| crystal | system | method | remark | result |
|---|---|---|---|---|
| Al vacancy near the interface of pseudomorphic Al0.5Ga0.5N on GaN(0001) | 1.6 Å into Al0.5Ga0.5N from interface 1, Ga-face (0001) GaN against Al0.5Ga0.5N, site bonded to 4 N | r²SCAN | one site in one model; the same calculation in HSE06 missed its lab check | Et − Ev (0/-1), GaN 0.90 eV; Et − Ev (-1/-2), GaN 1.31 eV; Et − Ev (-2/-3), GaN 1.64 eV |
| In-Ga-Zn oxide (amorphous, 1:3:2 metal atomic ratio) | O atom (bonded to 1 In, 1 Ga and 2 Zn; 3.66 Å from the defect) at an O vacancy holding one H (charge -1; as H on metal; the missing O was bonded to 2 Ga and 2 Zn; nearest metals Ga at 1.8 Å, Zn at 2.2 Å, Ga at 2.4 Å, Zn at 3.3 Å and Ga at 3.6 Å) | r²SCAN | such values missed their lab check; a learned potential made the glass; metals trap two of the electrons, and in HSE06 such forms are almost never as stable as charge +1 | C_Q(¹⁷O) 3.42 MHz; quadrupolar asymmetry parameter ηQ 0.55 |